First-principles data

r2SCAN+rVV10 predicts that monolayer MoS$_2$ with 2.9 F per nm² adsorbed (A = 1.40 nm² per surface cell) (remark: a rebuilt layer, which a real surface needn't reach; from a provisional projection; its electronic state is in doubt) has a mean ICOHP of the intact back bonds to S before the modification (surface Mo bonded to 1 F of the added atoms) of -3.46 eV and a mean ICOHP of the intact back bonds to S after the modification (surface Mo bonded to 1 F of the added atoms) of -3.67 eV.